DFT results

Formula  Case  Functional  Remark  Reactant adsorption energy (negative if bound) [eV]  Energy of reaction ΔE_r (reactants and products both separated) [eV]  Reaction energy ΔE at the best site sampled, with reactants and products at infinite separation [eV]  E(adsorbed products before desorption) − E(separated reactants) [eV]  Desorption energy of the gaseous byproduct [eV]
α-cristobalite SiO2(101) at a hydroxyl coverage of 4.9 nm⁻² (one OH per silanol Si)  reaction O-SiHCl2* + NH3 → O-SiCl2(NH2)* + H2 (co-reactant's ligand exchange; following O-H* + SiHCl3 → O-SiHCl2* + HCl; the grafted Si is bonded to one O of the surface), slab area 1.63 nm² per cell  RPBE//r²SCAN+rVV10  not checked against measurements  -0.10  -0.48  -0.57  -0.36  -0.12